Relaxed structures from a DFT study of a free-standing (011) film of 5 cation layers cut from polar orthorhombic (Pmn21) HfO2; indexed on a 3.4 × 5.1 × 3.8 Å cell, in-plane lattice relaxed, with areas as cut, bare, faces named by its polarization as cut

They can include metastable forms, forms that only their symmetry keeps from distorting, and reference structures, such as a clean host or a free molecule. Many lattices were held, and may come from another functional. Learned potentials proposed many of the starting structures, and made any amorphous part.

A film (20 Hf and 40 O atoms), relaxed in r2SCAN+rVV10 with the lattice free:
60
Lattice="6.5989 -0.0516 0 3.2511 6.4583 0 0 0 29.1" pbc="T T F"
O 7.855 5.022 6.982
O 4.945 4.189 7.408
O 6.356 0.839 7.526
O 2.808 3.019 7.84
Hf 3.009 5.133 7.869
Hf 4.772 2.249 8.145
O 3.427 0.673 8.215
Hf 1.517 1.563 8.44
Hf 6.533 5.083 8.436
O 6.691 2.96 8.931
O 4.582 6.041 9.153
O 8.452 5.128 9.497
O 4.505 2.583 10.111
O 1.791 1.852 10.493
O 6.275 4.871 10.739
Hf 6.447 2.723 11.042
O 6.225 0.682 11.13
Hf 4.798 6.268 11.282
Hf 8.195 5.594 11.479
O 3.518 4.742 11.669
Hf 3.271 2.725 11.76
O 3.476 0.566 12.039
O 7.944 3.577 12.279
O 5.187 2.79 12.638
O 1.319 0.297 13.294
O 8.424 5.884 13.667
O 3.036 2.51 13.902
Hf 3.232 0.339 14.201
O 6.256 4.77 14.282
Hf 8.172 3.89 14.462
Hf 4.978 3.227 14.638
O 6.895 2.347 14.818
Hf 6.668 0.321 14.898
O 3.516 4.659 15.198
O 4.727 1.233 15.433
O 1.982 0.414 15.806
O 7.964 4.327 16.462
O 5.207 3.54 16.821
O 6.424 0.093 17.061
Hf 3.281 4.444 17.34
O 3.034 2.427 17.432
Hf 4.956 1.524 17.621
Hf 1.754 0.901 17.818
O 3.675 -0.023 17.969
Hf 6.703 4.394 18.058
O 6.877 2.246 18.362
O 4.761 5.317 18.607
O 8.646 4.535 18.989
O 4.7 1.988 19.603
O 1.971 1.128 19.947
O 6.46 4.158 20.169
Hf 6.619 2.034 20.664
Hf 5.035 5.607 20.66
O 6.474 -0.013 20.886
Hf 8.379 4.869 20.955
Hf 3.544 2.037 21.231
O 3.744 4.151 21.259
O 6.795 6.279 21.574
O 1.608 2.98 21.692
O 5.297 2.097 22.118
